Computed values

Task: estimate the CCSD(T) with measured sublimation enthalpies result for the reaction 1/2 [RhCl(PF3)2]2(g) + 1/4 N2H4(g) → Rh(s) + 2 PF3(g) + 1/4 N2(g) + HCl(g).
Answer: reaction enthalpy at 298 K 0.68 eV

Q: What does ωB97M(2) with measured sublimation enthalpies give for the reaction Mo((CH3)3CN)2(N(CH3)2)2(g) + 12 HCOOH(g) → Mo(s) + 24 CO(g) + 27 H2(g) + 2 N2(g) (remark: the same calculation in ωB97M-V missed its lab check)?
A: The reaction enthalpy at 298 K is 21.36 eV.

Task: estimate the ωB97M(2) with measured sublimation enthalpies result for the reaction Ir(EtCp)(chd)(g) + 69/2 O3(g) → Ir(s) + 13 CO2(g) + 69/2 O2(g) + 17/2 H2O(g) (chd: 1,3-cyclohexadiene) (remark: the same calculation in ωB97M-V missed its lab check).
Answer: reaction enthalpy at 298 K -138.13 eV

Q: What does ωB97M(2) with measured sublimation enthalpies give for the reaction Ru(MeCp)2(g) + 31/2 O2(g) → Ru(s) + 12 CO2(g) + 7 H2O(g) (remark: the same calculation in ωB97M-V missed its lab check)?
A: The reaction enthalpy at 298 K is -66.44 eV.

Task: estimate the CCSD(T) with measured sublimation enthalpies and rev-vdW-DF2's formation energy of the solid result for the reaction MoO2Br2(g) + 5 SiH3CH3(g) → MoSi2(s) + SiBr2(g) + 2 SiO(g) + 15/2 H2(g) + 5 CH3(g).
Answer: reaction enthalpy at 298 K 10.43 eV